Simulation summary

MACE-MPA-0 (machine-learned potential) predicts that a neutral native Ni interstitial (Niᵢ) in Ca₂CoNi₃As₄ (space group P-4m2) (30-atom cell, from the pure elements) has a formation enthalpy of 1.29 eV. r²SCAN+rVV10 predicts that CaYSeS (space group R3m) has a near-Fermi-level density of states (DOS, window half-width ≈ 0.2 eV) of 0.343 states/eV per atom and an average electron speed at the Fermi level of 6.399 10⁵ m/s. r²SCAN+D3(BJ) gives Sb substituting for Te (next to 1 Ti and 2 Zr) in HfZr2TiTe8 (space group P2/m) (1 in 16) an a-axis lattice constant of 6.632 angstrom, a b of 7.861 angstrom, a c-axis lattice parameter of 6.799 angstrom, an average distance from the dopant site to its 3 nearest neighbors of 2.837 angstrom and a ΔV/V (per-atom volumes) of -1.084 %. HSE06 predicts that a neutral Ge monovacancy (V_Ge) (site 1 of 2) in TiGe₃O₈ (space group P2/m) (48-atom cell) (remark: doubtful) has a total spin magnetic moment of the cell of 4 Bohr magnetons.